DFT results

Formula & Functional & Remark & 0 K thermochemical limit for the reaction [eV] \\
\hline
gas-phase dissociative ionization e⁻ + SnH2(OMe)2 → SnH2(OMe)⁺ + OCH3 + 2 e⁻ & PBE0-D3(BJ)//ωB97X-D3(BJ) & not checked against measurements & 10.45 \\
the gas-phase dissociative electron attachment e⁻ + InCl2(OMe) → InCl2 + OCH3⁻ & r2SCAN-D4//ωB97X-D3(BJ) & not checked against measurements & 1.24 \\